First-principles data

DFT (r2SCAN) gives a Zn atom (bonded to 4 O; 3.96 Å from the defect) at an O vacancy (charge 0; the missing O was bonded to 2 In and 1 Zn; nearest metals In at 1.7 Å, Zn at 2.0 Å, In at 2.2 Å, In at 3.1 Å and Zn at 3.8 Å) in amorphous In-Zn oxide (In:Zn = 1:1) (remark: not checked against measurements; a learned potential made the glass; with the core hole its sign may differ) an initial-state Zn 1s binding-energy shift (relative to its element's mean in the defect-free film) of -0.28 eV and an initial-state Zn 1s binding-energy shift (relative to the same atom without the defect) of -0.03 eV.

DFT (r2SCAN) gives a Zn atom (bonded to 4 O; 2.63 Å from the defect) at interstitial H (charge +1; as a hydroxyl; nearest metals Ga at 2.5 Å, Zn at 2.6 Å, In at 2.7 Å, In at 2.9 Å and In at 3.1 Å) in amorphous In-Ga-Zn-O (In:Ga:Zn = 3:1:1) (remark: not checked against measurements; a learned potential made the glass; without the cell's charged background, about 0.2 eV higher per unit of positive charge; with the core hole its sign may differ) an initial-state Zn 1s binding-energy shift (relative to its element's mean in the defect-free film) of 0.05 eV and an initial-state Zn 1s binding-energy shift (relative to the same atom without the defect) of 0.02 eV.

DFT (r2SCAN) predicts that a Zn atom (bonded to 5 O; to 4 O without the defect; 3.60 Å from the defect) at an O vacancy holding one H (charge -1; as H on metal; the missing O was bonded to 4 Zn; nearest metals Zn at 1.8 Å, Zn at 1.9 Å, Zn at 2.2 Å, Zn at 2.8 Å and Zn at 3.4 Å) in a-In-Zn-O (cation ratio In:Zn = 1:5) (remark: not checked against measurements; a learned potential made the glass; it may ionize in a larger cell; metals trap two of the electrons, and in HSE06 such forms are almost never as stable as charge +1; without the cell's charged background, about 0.2 eV higher per unit of positive charge; with the core hole its sign may differ) has an initial-state Zn 1s binding-energy shift (relative to its element's mean in the defect-free film) of 0.84 eV and an initial-state Zn 1s binding-energy shift (relative to the same atom without the defect) of -0.11 eV.

DFT (r2SCAN) predicts that a Zn atom (bonded to 5 O; 3.26 Å from the defect) at interstitial H (charge -1; as H on metal; nearest metals Zn at 1.7 Å, In at 1.8 Å, Ga at 2.5 Å, Zn at 3.3 Å and Zn at 3.3 Å) in InGaZnO4 quenched into the amorphous state at 270 K ps⁻¹ (remark: not checked against measurements; a learned potential made the glass; usually not the lowest form at this charge; without the cell's charged background, about 0.2 eV higher per unit of positive charge; with the core hole its sign may differ) has an initial-state Zn 1s binding-energy shift (relative to its element's mean in the defect-free film) of -0.16 eV and an initial-state Zn 1s binding-energy shift (relative to the same atom without the defect) of -0.11 eV.